At the r2SCAN on r2SCAN+rVV10 geometries level, a free-standing HfO2 slab (parent phase: tetragonal P42/nmc, orientation: (110), cation layers: 2) (indexed on a 3.6 × 3.6 × 5.2 Å cell, with 2 H2O taken up on each face per 26 Å² cell) (remark: the same calculation in r2SCAN+rVV10 missed its lab check) shows a surface energy (mean of both faces, relative to the crystal and free H2O at 0 K) of -0.27 J/m2.

At the r2SCAN on r2SCAN+rVV10 geometries level, a slab model of the monoclinic ZrO2 (100) surface (P21/c, free-standing, 6 cation layers) (with 1 NH3 taken up on each face per 28 Å² cell) (remark: not checked against measurements) shows a surface energy (mean of both faces, relative to the crystal and free NH3 at 0 K) of 0.89 J/m2, an energy relative to the bulk monoclinic (P21/c) phase and free NH3 at 0 K of 257.6 meV per cation and an energy change from the bare film (per NH3 taken up, negative if favorable) of -1.446 eV.